* bare tetragonal SrTiO3(001), SrO-ended, ordered monolayer of C6H6O (R-OH → RO* + H*, R = phenyl, H* on a surface anion), 4.95 molecules/nm², 3 per cell: BEEF-vdW on rev-vdW-DF2 geometries (remark: not checked against measurements) monolayer formation energy per molecule from the uncoated substrate and the vapor (negative values favorable) -1.32 eV
* bare Ag(111) substrate, ordered monolayer of the phosphonic acid C11H25O3P (R-PO(OH)2 → RPO3H* + ½ H2, R = undecyl), 4.63 molecules/nm², 1 per cell: r2SCAN+rVV10 on rev-vdW-DF2 geometries (remark: not checked against measurements) monolayer formation energy per molecule from the uncoated substrate and the vapor (negative values favorable) -2.21 eV, WF of the uncoated surface 4.53 eV
* bare NiAl(110) surface, ordered monolayer of the thiol C2H6S (R-SH → RS* + ½ H2, R = ethyl), 4.33 molecules/nm², 1 per cell: BEEF-vdW on rev-vdW-DF2 geometries (remark: not checked against measurements) monolayer formation energy per molecule from the uncoated substrate and the vapor (negative values favorable) -0.88 eV, WF of the uncoated surface 4.90 eV
* bare Ni(111) substrate, ordered monolayer of the carboxylic acid C3H6O2 (R-COOH → RCOO* + ½ H2, R = ethyl), 5.5 molecules/nm², 2 per cell: optB88-vdW on rev-vdW-DF2 geometries (remark: not checked against measurements) monolayer formation energy per molecule from the uncoated substrate and the vapor (negative values favorable) -1.10 eV
* bare Ir(111) substrate, ordered monolayer of the phosphonic acid C11H23O3P (R-PO(OH)2 → RPO3H* + ½ H2, R = undec-10-enyl), 4.49 molecules/nm², 2 per cell: BEEF-vdW on rev-vdW-DF2 geometries (remark: not checked against measurements; a thicker slab probably binds a little more strongly) monolayer formation energy per molecule from the uncoated substrate and the vapor (negative values favorable) -1.26 eV
* bare wurtzite ZnO(10-10), ordered monolayer of the carboxylic acid C7H6O2 (R-COOH → RCOO* + H*, R = phenyl, H* on a surface anion), 3.98 molecules/nm², 2 per cell: BEEF-vdW on rev-vdW-DF2 geometries (remark: not checked against measurements) monolayer formation energy per molecule from the uncoated substrate and the vapor (negative values favorable) -2.15 eV
* bare rutile TiO2(110), ordered monolayer of the carboxylic acid C11H5F17O2 (R-COOH → RCOO* + H*, R = 1H,1H,2H,2H-perfluorodecyl, H* on a surface anion), 2.09 molecules per nm², 2 per cell: BEEF-vdW on rev-vdW-DF2 geometries (remark: not checked against measurements; sensitive to the slab's thickness) monolayer formation energy per molecule from the uncoated substrate and the vapor (negative values favorable) -2.14 eV
* bare RuAl(110) surface, ordered monolayer of the thiol C11H24OS (R-SH → RS* + ½ H2, R = 11-hydroxyundecyl), 5.32 molecules/nm², 2 per cell: BEEF-vdW on rev-vdW-DF2 geometries (remark: not checked against measurements; r2SCAN+rVV10's magnetism here may be an artefact) monolayer formation energy per molecule from the uncoated substrate and the vapor (negative values favorable) -2.44 eV, WF of the uncoated surface 4.91 eV
* Si(111), with one OH on each top Si atom, ordered monolayer of the aminosilane C16H37NSi (O-H* + R-SiMe2(NMe2) → O-SiMe2R* + HNMe2, R = dodecyl), 3.13 molecules per nm², 2 per cell: BEEF-vdW on rev-vdW-DF2 geometries (remark: not checked against measurements; includes a rearrangement of the surface) monolayer formation energy per molecule from the uncoated substrate and the vapor (negative values favorable) -0.90 eV
* bare Al(111) substrate, ordered monolayer of the phosphonic acid C7H9O3P (R-PO(OH)2 → RPO3H* + ½ H2, R = benzyl), 4.15 molecules/nm², 2 per cell: rev-vdW-DF2 (remark: not checked against measurements; a thicker slab binds a little more weakly) monolayer formation energy per molecule from the uncoated substrate and the vapor (negative values favorable) -2.76 eV, reaction energy per unit area relative to the uncoated surface and gas-phase molecules (negative = favorable) -11.5 eV/nm²
* bare GaN(10-10) surface, ordered monolayer of the thiol C12H23F3S (R-SH → RS* + H*, R = 12,12,12-trifluorododecyl, H* on a surface anion), 2.43 molecules/nm², 2 per cell: r2SCAN+rVV10 on rev-vdW-DF2 geometries (remark: not checked against measurements) monolayer formation energy per molecule from the uncoated substrate and the vapor (negative values favorable) -3.85 eV
* bare Ta(110) substrate, ordered monolayer of the thiol C18H38S (R-SH → RS* + ½ H2, R = octadecyl), 3.72 molecules/nm², 2 per cell: optB88-vdW on rev-vdW-DF2 geometries (remark: not checked against measurements) monolayer formation energy per molecule from the uncoated substrate and the vapor (negative values favorable) -4.80 eV
* bare Nb(110) substrate, ordered monolayer of the thiol C18H38S (R-SH → RS* + ½ H2, R = octadecyl), 3.72 molecules/nm², 2 per cell: rev-vdW-DF2 (remark: not checked against measurements) monolayer formation energy per molecule from the uncoated substrate and the vapor (negative values favorable) -4.17 eV, reaction energy per unit area relative to the uncoated surface and gas-phase molecules (negative = favorable) -15.5 eV/nm², WF of the uncoated surface 4.70 eV
* clean α-Al2O3(1-102) surface, ordered monolayer of the sulfonic acid C8H18O3S (R-SO3H → RSO3* + H*, R = octyl, H* on a surface anion), 2.74 molecules/nm², 2 per cell: BEEF-vdW on rev-vdW-DF2 geometries (remark: not checked against measurements) monolayer formation energy per molecule from the uncoated substrate and the vapor (negative values favorable) -3.49 eV
* bare Au(111) substrate, ordered monolayer of the carboxylic acid C12H22O2 (R-COOH → RCOO* + ½ H2, R = undec-10-enyl), 5.49 molecules/nm², 2 per cell: rev-vdW-DF2 (remark: not checked against measurements; without the herringbone reconstruction) monolayer formation energy per molecule from the uncoated substrate and the vapor (negative values favorable) -0.62 eV, reaction energy per unit area relative to the uncoated surface and gas-phase molecules (negative = favorable) -3.4 eV/nm², WF of the uncoated surface 5.47 eV
* bare Pd(111) substrate, ordered monolayer of the amine C10H6F17N (R-NH2 → RNH2*, R = 1H,1H,2H,2H-perfluorodecyl), 2.54 molecules/nm², 1 per cell: BEEF-vdW on rev-vdW-DF2 geometries (remark: not checked against measurements; r2SCAN+rVV10's magnetism here may be an artefact) monolayer formation energy per molecule from the uncoated substrate and the vapor (negative values favorable) -1.42 eV, WF of the uncoated surface 5.47 eV
* bare Pt(111) substrate, ordered monolayer of the alcohol C8H18O (R-OH → RO* + ½ H2, R = octyl), 5 molecules/nm², 1 per cell: optB88-vdW on rev-vdW-DF2 geometries (remark: not checked against measurements) monolayer formation energy per molecule from the uncoated substrate and the vapor (negative values favorable) -0.51 eV
* ZrO2(-111) (monoclinic, clean surface), ordered monolayer of the thiol C11H22S (R-SH → RS* + H*, R = undec-10-enyl, H* on a surface anion), 4.51 molecules/nm², 2 per cell: rev-vdW-DF2 (remark: not checked against measurements; protons moved, so the layer isn't quite the equation's product) monolayer formation energy per molecule from the uncoated substrate and the vapor (negative values favorable) -1.87 eV, reaction energy per unit area relative to the uncoated surface and gas-phase molecules (negative = favorable) -8.4 eV/nm²
* bare rutile GeO2(110), ordered monolayer of the phosphonic acid C18H39O3P (R-PO(OH)2 → RPO3H* + H*, R = octadecyl, H* on a surface anion), 3.74 molecules per nm², 2 per cell: BEEF-vdW on rev-vdW-DF2 geometries (remark: not checked against measurements; sensitive to the slab's thickness; protons moved, so the layer isn't quite the equation's product) monolayer formation energy per molecule from the uncoated substrate and the vapor (negative values favorable) -2.99 eV
* bare θ-TaN(0001), ending in Ta, ordered monolayer of the carboxylic acid C11H5F17O2 (R-COOH → RCOO* + ½ H2, R = 1H,1H,2H,2H-perfluorodecyl), 3.84 molecules per nm², 2 per cell: rev-vdW-DF2 (remark: not checked against measurements; the uncoated surface has a lower, rebuilt form; a carboxylate has bent over, and binds through its carbon too) monolayer formation energy per molecule from the uncoated substrate and the vapor (negative values favorable) -3.73 eV, reaction energy per unit area relative to the uncoated surface and gas-phase molecules (negative = favorable) -14.3 eV/nm²
* bare TiN(100), ordered monolayer of the phosphonic acid C11H26NO3P (R-PO(OH)2 → RPO3H* + ½ H2, R = 11-aminoundecyl), 4.48 molecules per nm², 2 per cell: BEEF-vdW on rev-vdW-DF2 geometries (remark: not checked against measurements) monolayer formation energy per molecule from the uncoated substrate and the vapor (negative values favorable) -3.40 eV, WF of the uncoated surface 3.14 eV
* bare RuO2(110) surface, ordered monolayer of the phosphonic acid C4H11O3P (R-PO(OH)2 → RPO3H* + H*, R = butyl, H* on a surface anion), 3.4 molecules/nm², 2 per cell: optB88-vdW on rev-vdW-DF2 geometries (remark: not checked against measurements; r2SCAN+rVV10's magnetism here may be an artefact; a proton has passed between the heads, so the equation gives their average form; without spin, though the layer may be magnetic) monolayer formation energy per molecule from the uncoated substrate and the vapor (negative values favorable) -3.56 eV
* bare WC(0001), ending in W, ordered monolayer of the phosphonic acid C18H39O3P (R-PO(OH)2 → RPO3H* + ½ H2, R = octadecyl), 3.42 molecules/nm², 1 per cell: BEEF-vdW on rev-vdW-DF2 geometries (remark: not checked against measurements) monolayer formation energy per molecule from the uncoated substrate and the vapor (negative values favorable) -3.35 eV, WF of the uncoated surface 5.09 eV
* clean rutile SnO2(110), ordered monolayer of the amine C18H39N (R-NH2 → RNH2*, R = octadecyl), 3.11 molecules/nm², 2 per cell: rev-vdW-DF2 (remark: not checked against measurements; sensitive to the slab's thickness) monolayer formation energy per molecule from the uncoated substrate and the vapor (negative values favorable) -3.19 eV, reaction energy per unit area relative to the uncoated surface and gas-phase molecules (negative = favorable) -9.9 eV/nm²
* bare Cu(111) substrate, ordered monolayer of the alcohol C10H5F17O (R-OH → RO* + ½ H2, R = 1H,1H,2H,2H-perfluorodecyl), 3.64 molecules/nm², 2 per cell: BEEF-vdW on rev-vdW-DF2 geometries (remark: not checked against measurements) monolayer formation energy per molecule from the uncoated substrate and the vapor (negative values favorable) -0.78 eV, WF of the uncoated surface 4.97 eV
* bare AlN(10-10) surface, ordered monolayer of the phosphonic acid C7H9O3P (R-PO(OH)2 → RPO3H* + H*, R = benzyl, H* on a surface anion), 4.32 molecules/nm², 2 per cell: r2SCAN+rVV10 on rev-vdW-DF2 geometries (remark: not checked against measurements; protons moved, so the layer isn't quite the equation's product; the molecules pull a cation off the surface, and may etch it) monolayer formation energy per molecule from the uncoated substrate and the vapor (negative values favorable) -6.31 eV
* bare tetragonal W2N(001), of the β-Mo2N type, ordered monolayer of the carboxylic acid C9H18O2 (R-COOH → RCOO* + ½ H2, R = octyl), 3.64 molecules per nm², 2 per cell: rev-vdW-DF2 (remark: not checked against measurements; the uncoated surface has a lower, rebuilt form) monolayer formation energy per molecule from the uncoated substrate and the vapor (negative values favorable) -3.31 eV, reaction energy per unit area relative to the uncoated surface and gas-phase molecules (negative = favorable) -12.1 eV/nm²
* bare Rh(111) substrate, ordered monolayer of the carboxylic acid C12H24O2 (R-COOH → RCOO* + ½ H2, R = undecyl), 4.6 molecules/nm², 2 per cell: optB88-vdW on rev-vdW-DF2 geometries (remark: not checked against measurements) monolayer formation energy per molecule from the uncoated substrate and the vapor (negative values favorable) -2.15 eV
* bare MgO(100), ordered monolayer of the alcohol C12H26O (R-OH → RO* + H*, R = dodecyl, H* on a surface anion), 3.79 molecules per nm², 1 per cell: optB88-vdW on rev-vdW-DF2 geometries (remark: not checked against measurements; protons moved, so the layer isn't quite the equation's product) monolayer formation energy per molecule from the uncoated substrate and the vapor (negative values favorable) -2.07 eV
* bare monoclinic WO3(001), ordered monolayer of the phosphonic acid C6H6F9O3P (R-PO(OH)2 → RPO3H* + H*, R = 1H,1H,2H,2H-perfluorohexyl, H* on a surface anion), 3.69 molecules per nm², 2 per cell: r2SCAN+rVV10 on rev-vdW-DF2 geometries (remark: not checked against measurements; protons moved, so the layer isn't quite the equation's product) monolayer formation energy per molecule from the uncoated substrate and the vapor (negative values favorable) -2.60 eV
* bare hexagonal La2O3(0001), ordered monolayer of the thiol C6H6S (R-SH → RS* + H*, R = phenyl, H* on a surface anion), 3.74 molecules/nm², 2 per cell: rev-vdW-DF2 (remark: not checked against measurements; includes a rearrangement of the surface) monolayer formation energy per molecule from the uncoated substrate and the vapor (negative values favorable) -1.74 eV, reaction energy per unit area relative to the uncoated surface and gas-phase molecules (negative = favorable) -6.5 eV/nm²
* hydroxylated (-111) surface of monoclinic HfO2, with 2.3 terminal and 2.3 bridging OH per square nanometre, ordered monolayer of the silanetriol C18H40O3Si (O-H* + R-Si(OH)3 → O-Si(OH)2R* + H2O, R = octadecyl), 2.29 molecules/nm², 1 per cell: r2SCAN+rVV10 on rev-vdW-DF2 geometries (remark: not checked against measurements; the silanes aren't cross-linked; protons moved, so the layer isn't quite the equation's product; includes a rearrangement of the surface) monolayer formation energy per molecule from the uncoated substrate and the vapor (negative values favorable) -3.16 eV